| formula | method | distance to the nearest W atom (at the easiest hop's saddle) [Å] | height above the clean surface's outermost atom (at the easiest hop's saddle) [Å] | Bader charge (at the easiest hop's saddle) [e] | magnitude of its Hirshfeld spin moment (at the easiest hop's saddle) [μB] |
|---|---|---|---|---|---|
| single F adatom on bare W-terminated WC(0001) | r²SCAN+rVV10 | 2.16 | 1.60 | -0.75 | 0.00 |